Computed values

Q: What does PBE give for monoclinic Re$_3$S$_2$Br$_2$Cl$_3$ (C2/m)?
A: The net magnetization is 0.00 μ_B/atom.

Q: What does r²SCAN give for fcc Hg (Fm$\bar{3}$m)?
A: The formation energy is 0.01 eV atom⁻¹.

Q: What does HSE06 give for PbFCl-type CaBrF (P4/nmm)?
A: The calculated minimum vertical gap between the valence and conduction bands is 6.49 eV.

Task: estimate the PBE result for rhombohedral Sc$_2$Co$_4$BeSi (R$\bar{3}$m).
Answer: density ρ 6.17 g/cc, formation energy with respect to competing phases 137 meV per atom, energy of cohesion 4.97 eV atom⁻¹ and total density of states (TDOS) at E$_F$ 0.13 per eV per atom

Q: What does HSEsol give for orthorhombic CuPS (Imm2)?
A: The V/N is 16.9 Å³/atom.

Q: What does r2SCAN+U+rVV10 give for tetragonal CrNb$_2$O$_6$ (P4$_2$/mnm)?
A: The net magnetization is 0.00 μ_B/atom.

Task: estimate the HSE06 result for RbVMo2O8 (P-3m1).
Answer: calculated minimum vertical gap between the valence and conduction bands 2.53 eV

Q: What does vdW-DF3-opt2 give for Na3Cd2Cl7 (R-3m)?
A: The density ρ is 2.89 g/cc and the formation energy with respect to competing phases is 84 meV per atom.